With PBE, we obtain for C15 NbCr2 (Fd-3m) (remark: doubtful) a N(E) within ~0.4 eV of EF of 1.009 states/eV per atom. With PBEsol, we obtain for a neutral vacancy (Vac_Mo) in molybdenum (#229) (periodic cell with 54 atoms) a N(E) within ~0.4 eV of EF of 0.647 states/eV per atom. Calculations on a neutral W vacancy (next to 1 Mo, 1 Ta and 6 W) in TaW5Mo2 (Pm) (32-atom cell) with PBE yield a N(E) within ~0.4 eV of EF of 0.537 states/eV per atom. With r2SCAN, we obtain for neutral antisite Nb on the Al sublattice (Nb_Al) in Nb₂AlC MAX phase (#194) (periodic cell with 32 atoms) a N(E) within ~0.4 eV of EF of 0.394 states/eV per atom. With r2SCAN, we obtain for Al substituting for Si (Al_Si) (site 4 of 9) in ordered Ge₀.₅Si₄.₅C (#8) (1 out of 18) a N(E) within ~0.4 eV of EF of 0.115 states/eV per atom. Calculations on IrCoAl₄ (#123) with r2SCAN yield a N(E) within ~0.4 eV of EF of 0.336 states/eV per atom. With PBEsol, we obtain for Mn₂CoIrSi₂ (#26) a N(E) within ~0.4 eV of EF of 0.717 states/eV per atom, a spin polarization near EF of -15.23 % and a maximum atom-resolved spin moment of 2.917 μB. With PBE, we obtain for C substituting for B (C_B) (site 1 of 2) in β-molybdenum diboride (1 out of 16) a N(E) within ~0.4 eV of EF of 0.288 states/eV per atom. With r2SCAN, we obtain for a neutral Al vacancy in Zr2AlC MAX phase (P63/mmc) (32-atom cell) a N(E) within ~0.4 eV of EF of 0.403 states/eV per atom. Calculations on Zn substituting for Al (next to 8 Al, 1 Co and 4 Ti) in Ti2CoAl3 (P4mm) (16.7% Zn) with LDA yield a N(E) within ~0.4 eV of EF of 0.754 states/eV per atom, a total spin magnetic moment of the cell of 0.013 μB and a maximum atom-resolved spin moment of 0.008 μB. Calculations on MnFeCo₃Ni₃ (#99) with PBEsol yield a N(E) within ~0.4 eV of EF of 1.253 states/eV per atom, a spin polarization near EF of -2.37 % and a maximum atom-resolved spin moment of 2.641 μB. With r2SCAN, we obtain for Hf substituting for La (Hf_La) (site 1 of 2) in alpha-La₃Al₁₁ (dopant: Hf, 16.7%) a N(E) within ~0.4 eV of EF of 0.373 states/eV per atom. Calculations on pentatantalum trisilicide (#69) with LDA yield a N(E) within ~0.4 eV of EF of 0.355 states/eV per atom. Calculations on Y4Ge3 (I-43d) with r²SCAN+rVV10 yield a N(E) within ~0.4 eV of EF of 0.395 states/eV per atom. With SCAN, we obtain for Ta2NbGe6 (C222) a N(E) within ~0.4 eV of EF of 0.335 states/eV per atom. Calculations on a neutral W interstitial (Wᵢ) in WCoSi₄ (#123) (periodic cell with 24 atoms) with WC yield a N(E) within ~0.4 eV of EF of 0.374 states/eV per atom.